With HSE06, we obtain for the Te_Si defect in Si-I (charge +1, spin 1/2, about Td symmetry, nucleus: Si with 4 Si at 2.35 to 2.36 Å, 3.87 Å from the atom with the most spin, mean of 12 alike) (remark: probably depends on the cell's size; sensitive to the k-mesh; the isotropic part lacks core polarization) an isotropic ²⁹Si hyperfine coupling a of -2.17 MHz and an axial ²⁹Si hyperfine coupling b (A∥ = a + 2b) of -0.58 MHz.